Simulation summary

Q: What does rev-vdW-DF2//r2SCAN+rVV10 give for the reaction Mo(MeCp)(CO)2(NO) → Mo(MeCp)(CO)2* + NO* (Mo(MeCp)(CO)2(NO) = dicarbonyl(methylcyclopentadienyl)(nitrosyl)molybdenum) on clean Mo(110) (1.12 nm² cell) (remark: not checked against measurements)?
A: The reaction energy before product desorption, relative to the separated reactants, with the surface annealed is -4.78 eV.